DFT results

Cd3MgSTe3 in R3m
functional: PBEsol
m$_{e}$*: 0.10 m₀